First-principles data

[HSE06-D3(BJ)//r²SCAN+rVV10] amorphous HfO2 surface with an OH density of 6.7 nm⁻², reaction O-H* + Hf(NEtMe)4 → O-Hf(NEtMe)3* + HNEtMe (Hf(NEtMe)4 = tetrakis(ethylmethylamido)hafnium) at a full inhibitor layer of butylphosphonic acid (bound by BuPO3H2 + OH* → PC4H10O3* + H2O; 3.3 per nm²), less one molecule per cell,, slab cell with a surface area of 1.19 nm² (remark: not checked against measurements; one patch of a glass that a learned potential made): transition-state energy referenced to the reactants at infinite separation = -1.06 eV, activation energy from the adsorbed state = 0.36 eV, TS energy on the inhibited surface relative to that on the uninhibited surface, each at its best site = 1.13 eV, adsorbed-product state energy with respect to the isolated reactants = -1.21 eV, overall reaction energy, separated reactants to separated products = -1.65 eV
[ωB97M-V//r²SCAN+rVV10] amorphous Si3N4 film surface with NH2 and NH site densities of 4.3 and 4.3 nm⁻², respectively, reaction N-H* + HfCl4 → N-HfCl3* + HCl at a full inhibitor layer of hexafluoroacetylacetone (enol) (bound by Hhfac + NH2* → C5HO2F6* + NH3; 1.7 per nm²), less one molecule per cell,, slab cell with a surface area of 1.16 nm² (remark: not checked against measurements; an unconfirmed saddle; its edge-sharing tetrahedra may be unusually reactive; one patch of a glass that a learned potential made; the slab has a lower form): transition-state energy referenced to the reactants at infinite separation = -0.74 eV, activation energy from the adsorbed state = 1.35 eV, TS energy on the inhibited surface relative to that on the uninhibited surface, each at its best site = 0.58 eV
[ωB97M-V//r²SCAN+rVV10] amorphous Al2O3 surface with an OH density of 7.2 nm⁻², reaction O-H* + HfCl4 → O-HfCl3* + HCl at a full inhibitor layer of aniline (bound by aniline + OH* → C6H6N* + H2O; 4.5 per nm²), less one molecule per cell,, slab cell with a surface area of 1.11 nm² (remark: not checked against measurements; a higher saddle may lie on the way; from a constrained structure, not a true saddle; one patch of a glass that a learned potential made; the slab has a lower form): transition-state energy referenced to the reactants at infinite separation = -0.80 eV, activation energy from the adsorbed state = 1.07 eV, TS energy on the inhibited surface relative to that on the uninhibited surface, each at its best site = 1.12 eV
[r²SCAN+rVV10] clean (0001) facet of Ru, reaction HfCp(OMe)3 → C8H13HfO3* + H* (by C-H scission; HfCp(OMe)3 = (cyclopentadienyl)trimethoxohafnium) at a full inhibitor layer of (dimethylamino)trimethylsilane (bound by SiMe3(NMe2) → SiC5H14N* + ½ H2; 1.9 per nm²), slab cell with a surface area of 1.57 nm² (remark: not checked against measurements; the inhibitors move aside, over an unknown barrier): transition-state energy referenced to the reactants at infinite separation = 0.47 eV, activation energy from the adsorbed state = 0.87 eV, TS energy on the inhibited surface relative to that on the uninhibited surface, each at its best site = 2.95 eV, adsorbed-product state energy with respect to the isolated reactants = -0.46 eV
[ωB97M-V//r²SCAN+rVV10] amorphous SiO2 surface with an OH density of 4.1 nm⁻², reaction O-H* + Hf(MeCp)2Me(OMe) → O-Hf(MeCp)2Me* + MeOH (Hf(MeCp)2Me(OMe) = methoxo(methyl)bis(methylcyclopentadienyl)hafnium) at a full inhibitor layer of bis(dimethylamino)dimethylsilane (bound by SiMe2(NMe2)2 + H* → SiC4H12N* + C2H7N; 2.1 per nm²), less one molecule per cell,, slab cell with a surface area of 1.45 nm² (remark: not checked against measurements; one patch of a glass that a learned potential made; the reference layer relaxed to a lower form; the slab has a lower form): transition-state energy referenced to the reactants at infinite separation = -0.37 eV, activation energy from the adsorbed state = 0.68 eV, TS energy on the inhibited surface relative to that on the uninhibited surface, each at its best site = 0.55 eV, adsorbed-product state energy with respect to the isolated reactants = -0.75 eV, overall reaction energy, separated reactants to separated products = -0.62 eV
[r²SCAN+rVV10] amorphous TiO2 surface with an OH density of 4.1 nm⁻², reaction HfCp(NMe2)3 → Hf(C5H5)(NMe2)2* + NMe2* (HfCp(NMe2)3 = (cyclopentadienyl)tris(dimethylamido)hafnium), slab cell with a surface area of 1.46 nm² (remark: this method missed its lab check on barriers; a higher saddle may lie on the way; one patch of a glass that a learned potential made): transition-state energy referenced to the reactants at infinite separation = -1.71 eV
[r²SCAN+rVV10] clean (001) surface of C54-type TiSi2, reaction Si-[C3H9Si]* + Hf(NMe2)4 → Si-Hf(NMe2)3* + [C3H9Si]NMe2* (Hf(NMe2)4 = tetrakis(dimethylamido)hafnium) at a full inhibitor layer of (dimethylamino)trimethylsilane (bound by SiMe3(NMe2) → SiC3H9* + C2H6N*; 1.3 per nm²), slab cell with a surface area of 1.57 nm² (remark: not checked against measurements; other bonds change too; the slab has a lower form): transition-state energy referenced to the reactants at infinite separation = 1.18 eV, activation energy from the adsorbed state = 1.90 eV, adsorbed-product state energy with respect to the isolated reactants = -0.63 eV
[r²SCAN+rVV10] clean (110) facet of Mo, reaction Mo(CO)6 → Mo(CO)5* + CO* at a full inhibitor layer of hexanethiol (bound by HexSH → C6H13* + S* + ½ H2; 2.6 per nm²), slab cell with a surface area of 1.54 nm² (remark: not checked against measurements; other bonds change too; the inhibitors move aside, over an unknown barrier; the top may be a constrained point on the way into the layer): transition-state energy referenced to the reactants at infinite separation = 0.01 eV, TS energy on the inhibited surface relative to that on the uninhibited surface, each at its best site = 5.33 eV
[optB88-vdW//r²SCAN+rVV10] clean (110) facet of W, reaction [C4H7O]* + Ru(tmm)(CO)3 → [C4H7O]Ru(tmm)(CO)2* + CO (Ru(tmm)(CO)3 = tricarbonyl(trimethylenemethane)ruthenium) at a full inhibitor layer of butanal (bound by butanal → C4H7O* + ½ H2; 4.0 per nm²), slab cell with a surface area of 1.48 nm² (remark: not checked against measurements; from a constrained structure, not a true saddle): transition-state energy referenced to the reactants at infinite separation = 2.66 eV, activation energy from the adsorbed state = 3.20 eV
[optB88-vdW//r²SCAN+rVV10] clean (0001) facet of Co, reaction Ru(tmm)(CO)3 → Ru(tmm)(CO)2* + CO* (Ru(tmm)(CO)3 = tricarbonyl(trimethylenemethane)ruthenium) at a full inhibitor layer of ethanol (bound by EtOH → C2H5O* + ½ H2; 5.4 per nm²), slab cell with a surface area of 1.47 nm² (remark: not checked against measurements; from a constrained structure, not a true saddle; the inhibitors move aside, over an unknown barrier; the top may be a constrained point on the way into the layer): transition-state energy referenced to the reactants at infinite separation = 1.37 eV, TS energy on the inhibited surface relative to that on the uninhibited surface, each at its best site = 3.59 eV
[PBE0-D3(BJ) on r²SCAN+rVV10 geometries] amorphous SiOₓ with x = 1.5 (modelled as Si44O66), reaction Si-Si + NH3 → Si-NH2 + H-Si of one molecule with one Si-Si bond, at one 2.34 Å bond picked as typical, with the attacked Si bonded to 2 O and 2 Si, and the leaving Si to 4 Si at angles of 96°, 97° and 104° to the bond (remark: barely checked against measurements; the glass is a bond-switching model; probably about 0.2 eV too low, to judge by coupled cluster on molecules; the highest of 2 saddles): TS energy (relative to the isolated molecule and bare glass) = 2.54 eV
[PBE0-D3(BJ) on r²SCAN+rVV10 geometries] p-OSG (SiCOH) with 2 CH3 per 3 Si (cell composition Si27C18O45H54), reaction Si-O + HCl → Si-Cl + H-O of one molecule with one Si-O bond, attack on Si bonded to 3 O and 1 C, cleaving one 1.64 Å bond to O that bridges 2 Si at 133°, site chosen for low TS energy (remark: barely checked against measurements; the glass is a bond-switching model; probably about 0.2 eV too low, to judge by coupled cluster on molecules; a higher saddle may lie on the way): TS energy (relative to the isolated molecule and bare glass) = 0.85 eV, transition-state energy above the molecule's lowest state beside the bond = 1.27 eV
[rev-vdW-DF2//r²SCAN+rVV10] clean TiN (100) facet, reaction [C2H3O2]* + MoF6 → F* + [C2H3O2]MoF5* at a full inhibitor layer of acetic acid (bound by AcOH → C2H3O2* + ½ H2; 5.6 per nm²), slab cell with a surface area of 1.78 nm² (remark: not checked against measurements; from a constrained structure, not a true saddle): transition-state energy referenced to the reactants at infinite separation = -0.44 eV
[rev-vdW-DF2//r²SCAN+rVV10] bare Cu(111), reaction [C4H9S]* + SiH2I2 → I* + [C4H9S]SiH2I* at a full inhibitor layer of butanethiol (bound by BuSH → C4H9S* + ½ H2; 6.1 per nm²), 1.48 nm² cell (remark: not checked against measurements; a higher saddle may lie on the way; an inhibitor lifts off the surface, over an unknown barrier; includes a rearrangement of the surface; the top may be a constrained point on the way into the layer): transition-state energy referenced to the reactants at infinite separation = 2.15 eV